Relaxed structures from a DFT study of N2H4 adsorbed on Ru(0001) precovered with 1.3 chd per nm²

They can include metastable forms and reference structures, such as a clean host or a free molecule. Learned potentials proposed many of the starting structures, and made any amorphous part.

A slab (C12H20N2Ru100), relaxed in rev-vdW-DF2 with the first 50 atoms held:
134
Lattice="13.5531 0 0 -6.7765 11.7373 0 0 0 22.5" pbc="T T F"
Ru 0 1.565 6
Ru 2.711 1.565 6
Ru 5.421 1.565 6
Ru 8.132 1.565 6
Ru 10.842 1.565 6
Ru -1.355 3.912 6
Ru 1.355 3.912 6
Ru 4.066 3.912 6
Ru 6.777 3.912 6
Ru 9.487 3.912 6
Ru -2.711 6.26 6
Ru 0 6.26 6
Ru 2.711 6.26 6
Ru 5.421 6.26 6
Ru 8.132 6.26 6
Ru -4.066 8.607 6
Ru -1.355 8.607 6
Ru 1.355 8.607 6
Ru 4.066 8.607 6
Ru 6.776 8.607 6
Ru -5.421 10.955 6
Ru -2.711 10.955 6
Ru 0 10.955 6
Ru 2.711 10.955 6
Ru 5.421 10.955 6
Ru 1.355 0.782 8.138
Ru 4.066 0.782 8.138
Ru 6.777 0.782 8.138
Ru 9.487 0.782 8.138
Ru 12.198 0.782 8.138
Ru 0 3.13 8.138
Ru 2.711 3.13 8.138
Ru 5.421 3.13 8.138
Ru 8.132 3.13 8.138
Ru 10.843 3.13 8.138
Ru -1.355 5.477 8.138
Ru 1.355 5.477 8.138
Ru 4.066 5.477 8.138
Ru 6.777 5.477 8.138
Ru 9.487 5.477 8.138
Ru -2.711 7.825 8.138
Ru 0 7.825 8.138
Ru 2.711 7.825 8.138
Ru 5.421 7.825 8.138
Ru 8.132 7.825 8.138
Ru -4.066 10.172 8.138
Ru -1.355 10.172 8.138
Ru 1.355 10.172 8.138
Ru 4.066 10.172 8.138
Ru 6.777 10.172 8.138
Ru 9.49 3.907 10.245
Ru 0.004 1.563 10.283
Ru 2.709 1.566 10.279
Ru 5.413 1.567 10.29
Ru 8.126 1.559 10.281
Ru 10.838 1.565 10.281
Ru -1.361 3.914 10.271
Ru 1.354 3.91 10.271
Ru 4.064 3.916 10.261
Ru 6.777 3.911 10.271
Ru 2.713 6.249 10.291
Ru 5.423 6.246 10.278
Ru -2.723 6.256 10.285
Ru 0 6.264 10.271
Ru 8.128 6.263 10.268
Ru -4.068 8.61 10.269
Ru -1.35 8.609 10.275
Ru 1.359 8.608 10.266
Ru 4.066 8.614 10.28
Ru 6.783 8.619 10.255
Ru 5.422 10.949 10.262
Ru -5.424 10.951 10.271
Ru -2.716 10.959 10.278
Ru -0.008 10.963 10.256
Ru 2.718 10.959 10.264
Ru 1.362 0.777 12.345
Ru 4.058 0.784 12.345
Ru 6.736 0.815 12.336
Ru 12.216 0.787 12.342
Ru -0.003 3.076 12.316
Ru 2.72 3.114 12.341
Ru 5.399 3.103 12.336
Ru 8.117 3.123 12.32
Ru 10.858 3.147 12.324
Ru 4.044 5.461 12.333
Ru 2.727 7.788 12.324
Ru 5.426 7.819 12.327
Ru -2.677 7.875 12.324
Ru 0.001 7.875 12.312
Ru -4.06 10.195 12.338
Ru -1.363 10.164 12.338
Ru 6.798 10.179 12.333
Ru 9.5 0.816 12.395
Ru -1.333 5.474 12.379
Ru 1.341 5.47 12.39
Ru 6.743 5.459 12.4
Ru 9.476 5.495 12.376
Ru 8.187 7.852 12.377
Ru 4.057 10.121 12.38
Ru 1.372 10.16 12.371
H 5.686 7.681 14.347
H 11.901 0.67 14.411
C 9.019 5.957 14.445
C 1.995 10.321 14.447
C 8.597 0.019 14.483
C 7.845 5.106 14.488
N 0.716 5.323 14.496
N -0.731 5.589 14.495
C 8.726 7.423 14.452
C 3.413 9.858 14.454
C 9.709 0.92 14.575
C 6.515 5.633 14.577
H 7.59 0.41 14.697
H 7.988 4.039 14.715
H 0.854 4.329 14.733
H -0.865 6.581 14.742
H -3.923 8.007 14.705
H 3.468 8.781 14.701
H 9.448 1.943 14.872
H 5.749 4.909 14.874
H 9.887 5.59 15.016
H 1.236 9.728 14.976
C 11.044 0.427 15.11
C 6.289 7.049 15.077
H -1.211 4.987 15.179
H 1.197 5.915 15.187
C 7.584 7.792 15.401
H 7.415 8.881 15.402
H 5.328 10.296 15.412
C 4.29 10.666 15.415
H 11.31 1.007 16.014
H 5.62 7.023 15.958
H 7.89 7.51 16.432
H 3.894 10.518 16.442

A slab (C12H20N2Ru100), relaxed in rev-vdW-DF2 with the first 50 atoms held:
134
Lattice="13.5531 0 0 -6.7765 11.7373 0 0 0 22.5" pbc="T T F"
Ru 0 1.565 6
Ru 2.711 1.565 6
Ru 5.421 1.565 6
Ru 8.132 1.565 6
Ru 10.842 1.565 6
Ru -1.355 3.912 6
Ru 1.355 3.912 6
Ru 4.066 3.912 6
Ru 6.777 3.912 6
Ru 9.487 3.912 6
Ru -2.711 6.26 6
Ru 0 6.26 6
Ru 2.711 6.26 6
Ru 5.421 6.26 6
Ru 8.132 6.26 6
Ru -4.066 8.607 6
Ru -1.355 8.607 6
Ru 1.355 8.607 6
Ru 4.066 8.607 6
Ru 6.776 8.607 6
Ru -5.421 10.955 6
Ru -2.711 10.955 6
Ru 0 10.955 6
Ru 2.711 10.955 6
Ru 5.421 10.955 6
Ru 1.355 0.782 8.138
Ru 4.066 0.782 8.138
Ru 6.777 0.782 8.138
Ru 9.487 0.782 8.138
Ru 12.198 0.782 8.138
Ru 0 3.13 8.138
Ru 2.711 3.13 8.138
Ru 5.421 3.13 8.138
Ru 8.132 3.13 8.138
Ru 10.843 3.13 8.138
Ru -1.355 5.477 8.138
Ru 1.355 5.477 8.138
Ru 4.066 5.477 8.138
Ru 6.777 5.477 8.138
Ru 9.487 5.477 8.138
Ru -2.711 7.825 8.138
Ru 0 7.825 8.138
Ru 2.711 7.825 8.138
Ru 5.421 7.825 8.138
Ru 8.132 7.825 8.138
Ru -4.066 10.172 8.138
Ru -1.355 10.172 8.138
Ru 1.355 10.172 8.138
Ru 4.066 10.172 8.138
Ru 6.777 10.172 8.138
Ru 2.713 10.96 10.245
Ru 0.002 1.565 10.271
Ru 2.704 1.566 10.284
Ru 5.423 1.562 10.279
Ru 8.138 1.573 10.261
Ru 10.832 1.563 10.276
Ru -1.359 3.91 10.276
Ru 1.351 3.916 10.265
Ru 4.06 3.922 10.275
Ru 6.774 3.903 10.281
Ru 9.484 3.919 10.28
Ru -2.722 6.261 10.273
Ru -0.004 6.266 10.263
Ru 2.715 6.265 10.271
Ru 5.416 6.28 10.285
Ru 8.138 6.263 10.252
Ru -4.074 8.603 10.276
Ru -1.357 8.608 10.274
Ru 1.35 8.596 10.273
Ru 4.072 8.604 10.28
Ru 6.787 8.61 10.264
Ru -5.425 10.952 10.276
Ru -2.716 10.957 10.274
Ru -0.004 10.98 10.277
Ru 5.42 10.955 10.264
Ru 1.354 0.776 12.345
Ru 4.029 0.792 12.338
Ru 12.222 0.791 12.325
Ru -0.003 3.069 12.315
Ru 2.715 3.12 12.337
Ru 10.865 3.136 12.328
Ru 5.35 3.156 12.319
Ru 8.119 3.156 12.347
Ru 4.054 5.468 12.332
Ru 6.773 5.456 12.322
Ru 9.499 5.455 12.327
Ru -2.687 7.847 12.327
Ru 2.697 7.83 12.324
Ru -0.008 7.865 12.314
Ru 1.357 10.145 12.324
Ru -4.024 10.186 12.331
Ru -1.375 10.155 12.328
Ru 4.034 10.189 12.3
Ru 6.734 0.821 12.441
Ru -1.348 5.473 12.379
Ru 1.347 5.486 12.378
Ru 5.387 7.859 12.443
Ru 6.748 10.221 12.355
Ru 9.53 0.77 12.472
Ru 8.184 7.808 12.475
H 6.775 5.233 14.235
H 1.355 9.888 14.228
C 7.692 1.786 14.344
C 6.391 8.856 14.338
C 9.089 1.383 14.512
H 7.469 2.863 14.503
N 0.733 5.338 14.479
N -0.719 5.579 14.483
C 7.78 8.44 14.516
H 6.18 9.941 14.484
C 6.633 0.837 14.609
C 8.094 7.048 14.589
C 5.32 7.922 14.612
C 2.646 11.732 14.581
H 0.892 4.351 14.73
H -0.872 6.567 14.736
H 5.669 1.269 14.902
H 9.799 2.137 14.863
H 9.1 6.8 14.94
H 4.362 8.37 14.903
H -5.053 9.191 14.854
H 3.651 11.503 14.948
C 7.015 6.058 14.991
C 1.576 10.728 14.976
H -1.19 4.962 15.16
H 1.207 5.953 15.155
H 4.888 5.949 15.375
C 5.695 6.699 15.421
H -0.554 10.59 15.351
C 0.245 11.348 15.405
H 7.411 5.423 15.806
H 1.978 10.099 15.793
H 5.79 7.007 16.484
H 0.33 11.651 16.47

A slab (C12H20N2Ru100), relaxed in rev-vdW-DF2 with the first 50 atoms held:
134
Lattice="13.5531 0 0 -6.7765 11.7373 0 0 0 22.5" pbc="T T F"
Ru 0 1.565 6
Ru 2.711 1.565 6
Ru 5.421 1.565 6
Ru 8.132 1.565 6
Ru 10.842 1.565 6
Ru -1.355 3.912 6
Ru 1.355 3.912 6
Ru 4.066 3.912 6
Ru 6.777 3.912 6
Ru 9.487 3.912 6
Ru -2.711 6.26 6
Ru 0 6.26 6
Ru 2.711 6.26 6
Ru 5.421 6.26 6
Ru 8.132 6.26 6
Ru -4.066 8.607 6
Ru -1.355 8.607 6
Ru 1.355 8.607 6
Ru 4.066 8.607 6
Ru 6.776 8.607 6
Ru -5.421 10.955 6
Ru -2.711 10.955 6
Ru 0 10.955 6
Ru 2.711 10.955 6
Ru 5.421 10.955 6
Ru 1.355 0.782 8.138
Ru 4.066 0.782 8.138
Ru 6.777 0.782 8.138
Ru 9.487 0.782 8.138
Ru 12.198 0.782 8.138
Ru 0 3.13 8.138
Ru 2.711 3.13 8.138
Ru 5.421 3.13 8.138
Ru 8.132 3.13 8.138
Ru 10.843 3.13 8.138
Ru -1.355 5.477 8.138
Ru 1.355 5.477 8.138
Ru 4.066 5.477 8.138
Ru 6.777 5.477 8.138
Ru 9.487 5.477 8.138
Ru -2.711 7.825 8.138
Ru 0 7.825 8.138
Ru 2.711 7.825 8.138
Ru 5.421 7.825 8.138
Ru 8.132 7.825 8.138
Ru -4.066 10.172 8.138
Ru -1.355 10.172 8.138
Ru 1.355 10.172 8.138
Ru 4.066 10.172 8.138
Ru 6.777 10.172 8.138
Ru 5.418 10.953 10.25
Ru 0.018 1.561 10.277
Ru 2.704 1.564 10.273
Ru 5.423 1.571 10.275
Ru 8.133 1.569 10.272
Ru 10.833 1.567 10.279
Ru -1.355 3.91 10.261
Ru 1.354 3.916 10.258
Ru 4.066 3.915 10.277
Ru 6.782 3.921 10.261
Ru 9.496 3.921 10.262
Ru -2.71 6.25 10.285
Ru -0.009 6.26 10.283
Ru 2.709 6.26 10.28
Ru 5.416 6.26 10.276
Ru 8.134 6.263 10.283
Ru -4.074 8.616 10.275
Ru -1.347 8.609 10.269
Ru 1.347 8.605 10.277
Ru 4.065 8.615 10.257
Ru 6.775 8.618 10.287
Ru -5.419 10.948 10.262
Ru -2.71 10.959 10.271
Ru 0.002 10.957 10.273
Ru 2.711 10.956 10.28
Ru 4.122 0.816 12.32
Ru 6.775 0.803 12.333
Ru 9.476 0.81 12.325
Ru 12.171 0.79 12.321
Ru 0.048 3.133 12.314
Ru 5.433 3.135 12.336
Ru 8.114 3.114 12.328
Ru 10.85 3.116 12.345
Ru 2.728 3.156 12.333
Ru 1.377 5.474 12.336
Ru 4.063 5.478 12.346
Ru 6.735 5.475 12.33
Ru 0.008 7.827 12.331
Ru 2.718 7.807 12.327
Ru 5.402 7.801 12.332
Ru 8.088 7.805 12.318
Ru -2.689 7.864 12.336
Ru -4.014 10.192 12.349
Ru -1.357 10.198 12.321
Ru 4.067 10.158 12.317
Ru 1.404 0.801 12.437
Ru -1.325 5.468 12.43
Ru 1.359 10.172 12.398
Ru 9.454 5.538 12.469
Ru 6.735 10.148 12.473
H 11.962 0.901 14.232
H -2.733 8.131 14.234
C -5.01 11.195 14.335
C -2.481 4.48 14.363
H 11.244 3.385 14.489
C 9.707 4.942 14.538
C 7.494 10.193 14.51
H -3.959 10.849 14.478
C 1.487 0.849 14.61
C -1.37 5.372 14.603
C 9.448 6.349 14.572
N 1.353 10.171 14.58
C 6.128 10.607 14.59
H 8.947 4.219 14.847
H 2.348 1.461 14.899
H -0.431 4.885 14.895
H 8.444 6.637 14.903
H 2.936 9.013 14.923
H 7.786 9.199 14.863
H 0.376 10.213 14.892
H 1.789 11.046 14.896
C 12.577 0.297 14.988
C -2.993 7.298 14.981
H 1.53 8.229 14.984
H 5.426 9.853 14.957
N 1.989 9.088 15.335
C 0.235 1.13 15.413
H -0.011 2.205 15.37
C -1.7 6.608 15.414
H -0.863 7.326 15.376
H 11.834 0.268 15.807
H -3.368 7.941 15.8
H 0.457 0.9 16.475
H -1.809 6.301 16.475

A slab (C12H20N2Ru100), relaxed in rev-vdW-DF2 with the first 50 atoms held:
134
Lattice="13.5531 0 0 -6.7765 11.7373 0 0 0 22.5" pbc="T T F"
Ru 0 1.565 6
Ru 2.711 1.565 6
Ru 5.421 1.565 6
Ru 8.132 1.565 6
Ru 10.842 1.565 6
Ru -1.355 3.912 6
Ru 1.355 3.912 6
Ru 4.066 3.912 6
Ru 6.777 3.912 6
Ru 9.487 3.912 6
Ru -2.711 6.26 6
Ru 0 6.26 6
Ru 2.711 6.26 6
Ru 5.421 6.26 6
Ru 8.132 6.26 6
Ru -4.066 8.607 6
Ru -1.355 8.607 6
Ru 1.355 8.607 6
Ru 4.066 8.607 6
Ru 6.776 8.607 6
Ru -5.421 10.955 6
Ru -2.711 10.955 6
Ru 0 10.955 6
Ru 2.711 10.955 6
Ru 5.421 10.955 6
Ru 1.355 0.782 8.138
Ru 4.066 0.782 8.138
Ru 6.777 0.782 8.138
Ru 9.487 0.782 8.138
Ru 12.198 0.782 8.138
Ru 0 3.13 8.138
Ru 2.711 3.13 8.138
Ru 5.421 3.13 8.138
Ru 8.132 3.13 8.138
Ru 10.843 3.13 8.138
Ru -1.355 5.477 8.138
Ru 1.355 5.477 8.138
Ru 4.066 5.477 8.138
Ru 6.777 5.477 8.138
Ru 9.487 5.477 8.138
Ru -2.711 7.825 8.138
Ru 0 7.825 8.138
Ru 2.711 7.825 8.138
Ru 5.421 7.825 8.138
Ru 8.132 7.825 8.138
Ru -4.066 10.172 8.138
Ru -1.355 10.172 8.138
Ru 1.355 10.172 8.138
Ru 4.066 10.172 8.138
Ru 6.777 10.172 8.138
Ru -0.003 1.564 10.247
Ru 5.423 6.261 10.248
Ru 2.72 1.57 10.274
Ru 5.424 1.568 10.278
Ru 8.132 1.561 10.284
Ru 10.855 1.562 10.274
Ru -1.357 3.908 10.264
Ru 1.357 3.911 10.28
Ru 4.076 3.898 10.277
Ru 6.783 3.915 10.26
Ru 9.488 3.91 10.28
Ru -2.719 6.255 10.283
Ru -0.005 6.265 10.262
Ru 2.703 6.259 10.282
Ru 8.124 6.25 10.287
Ru -4.066 8.612 10.271
Ru -1.354 8.601 10.261
Ru 1.354 8.598 10.261
Ru 4.066 8.608 10.281
Ru 6.778 8.611 10.266
Ru -5.435 10.943 10.282
Ru -2.719 10.952 10.281
Ru -0.002 10.952 10.274
Ru 2.714 10.952 10.277
Ru 5.415 10.961 10.263
Ru 6.779 0.71 12.324
Ru 1.384 0.797 12.333
Ru 4.071 0.755 12.329
Ru 9.463 0.792 12.322
Ru 0.012 3.099 12.306
Ru 2.7 3.114 12.326
Ru 10.819 3.141 12.331
Ru 4.051 5.49 12.322
Ru 9.513 5.496 12.336
Ru -2.726 7.833 12.334
Ru 2.707 7.843 12.324
Ru 5.416 7.788 12.304
Ru 8.168 7.822 12.325
Ru 0.006 7.879 12.312
Ru -4.037 10.154 12.335
Ru -1.361 10.165 12.342
Ru 1.363 10.166 12.341
Ru 5.432 3.079 12.434
Ru 8.165 3.08 12.359
Ru -1.348 5.465 12.38
Ru 1.33 5.483 12.377
Ru 4.037 10.124 12.352
Ru 6.772 10.117 12.44
Ru 12.187 0.825 12.482
Ru 6.785 5.513 12.47
H 1.605 0.921 14.233
H 3.83 5.597 14.234
C 6.791 3.458 14.332
C 5.44 10.471 14.346
C 11.872 0.143 14.52
H 7.629 2.734 14.474
C 7.116 4.87 14.514
N 0.717 5.426 14.497
N -0.736 5.66 14.483
H 4.613 9.742 14.494
C -0.638 1.12 14.588
C 5.451 2.985 14.602
C 6.06 5.832 14.579
C 6.79 10.025 14.608
H -0.892 6.662 14.678
H 0.878 4.45 14.78
H 10.865 0.382 14.873
H 5.368 1.931 14.893
H 8.122 5.125 14.859
H 6.343 6.824 14.945
H 6.898 8.975 14.905
C 0.766 0.692 14.98
H -0.941 2.105 14.957
C 4.666 5.383 14.985
H -1.211 5.09 15.198
H 1.179 6.07 15.155
H 3.524 3.575 15.361
C 4.574 3.916 15.411
H -4.835 10.648 15.351
C -5.889 10.966 15.407
H 1.115 1.35 15.8
H 4.321 6.039 15.808
H 4.885 3.842 16.474
H -6.193 10.888 16.472

A slab (C12H16Ru100), relaxed in rev-vdW-DF2 with the first 50 atoms held:
128
Lattice="13.5531 0 0 -6.7765 11.7373 0 0 0 22.5" pbc="T T F"
Ru 0 1.565 6
Ru 2.711 1.565 6
Ru 5.421 1.565 6
Ru 8.132 1.565 6
Ru 10.842 1.565 6
Ru -1.355 3.912 6
Ru 1.355 3.912 6
Ru 4.066 3.912 6
Ru 6.777 3.912 6
Ru 9.487 3.912 6
Ru -2.711 6.26 6
Ru 0 6.26 6
Ru 2.711 6.26 6
Ru 5.421 6.26 6
Ru 8.132 6.26 6
Ru -4.066 8.607 6
Ru -1.355 8.607 6
Ru 1.355 8.607 6
Ru 4.066 8.607 6
Ru 6.776 8.607 6
Ru -5.421 10.955 6
Ru -2.711 10.955 6
Ru 0 10.955 6
Ru 2.711 10.955 6
Ru 5.421 10.955 6
Ru 1.355 0.782 8.138
Ru 4.066 0.782 8.138
Ru 6.777 0.782 8.138
Ru 9.487 0.782 8.138
Ru 12.198 0.782 8.138
Ru 0 3.13 8.138
Ru 2.711 3.13 8.138
Ru 5.421 3.13 8.138
Ru 8.132 3.13 8.138
Ru 10.843 3.13 8.138
Ru -1.355 5.477 8.138
Ru 1.355 5.477 8.138
Ru 4.066 5.477 8.138
Ru 6.777 5.477 8.138
Ru 9.487 5.477 8.138
Ru -2.711 7.825 8.138
Ru 0 7.825 8.138
Ru 2.711 7.825 8.138
Ru 5.421 7.825 8.138
Ru 8.132 7.825 8.138
Ru -4.066 10.172 8.138
Ru -1.355 10.172 8.138
Ru 1.355 10.172 8.138
Ru 4.066 10.172 8.138
Ru 6.777 10.172 8.138
Ru 8.138 6.263 10.246
Ru 2.71 10.956 10.246
Ru 0.002 1.57 10.273
Ru 2.702 1.567 10.281
Ru 5.423 1.563 10.278
Ru 8.139 1.575 10.26
Ru 10.834 1.563 10.273
Ru -1.355 3.91 10.281
Ru 1.349 3.916 10.269
Ru 4.06 3.919 10.278
Ru 6.774 3.904 10.279
Ru 9.486 3.918 10.284
Ru -2.716 6.263 10.268
Ru -0.003 6.26 10.276
Ru 2.707 6.265 10.27
Ru 5.416 6.281 10.279
Ru -4.076 8.601 10.274
Ru -1.354 8.611 10.28
Ru 1.349 8.599 10.28
Ru 4.072 8.604 10.278
Ru 6.788 8.61 10.265
Ru -5.425 10.957 10.278
Ru -2.713 10.954 10.277
Ru -0.005 10.975 10.278
Ru 5.418 10.96 10.267
Ru 1.355 0.778 12.344
Ru 4.031 0.792 12.336
Ru 12.225 0.795 12.324
Ru -0.003 3.131 12.342
Ru 2.708 3.137 12.339
Ru 10.872 3.146 12.329
Ru 5.352 3.153 12.316
Ru 8.118 3.157 12.347
Ru -1.362 5.482 12.338
Ru 1.354 5.483 12.34
Ru 4.04 5.473 12.332
Ru 6.772 5.458 12.324
Ru 9.511 5.463 12.326
Ru -2.674 7.832 12.333
Ru -0.01 7.805 12.339
Ru 2.692 7.811 12.329
Ru 1.355 10.147 12.329
Ru -4.029 10.19 12.33
Ru -1.382 10.162 12.329
Ru 4.038 10.194 12.3
Ru 6.736 0.821 12.438
Ru 5.387 7.858 12.434
Ru 6.748 10.226 12.358
Ru 9.527 0.769 12.465
Ru 8.183 7.808 12.468
H 6.739 5.218 14.217
H 1.321 9.845 14.2
C 7.705 1.761 14.348
C 6.425 8.846 14.328
C 9.097 1.345 14.515
H 7.492 2.841 14.505
C 7.807 8.41 14.517
H 6.232 9.939 14.466
C 6.636 0.824 14.609
C 8.098 7.014 14.579
C 5.338 7.935 14.606
C 2.637 11.689 14.566
H 5.676 1.263 14.905
H 9.813 2.085 14.882
H 9.1 6.744 14.925
H 4.388 8.399 14.896
H -5.017 9.148 14.863
C 1.557 10.691 14.946
H 3.639 11.444 14.933
C 7 6.042 14.973
H -0.572 10.572 15.33
H 4.87 5.971 15.373
C 5.693 6.704 15.411
C 0.235 11.32 15.387
H 7.388 5.395 15.782
H 1.954 10.046 15.752
H 5.8 7.011 16.472
H 0.328 11.607 16.455
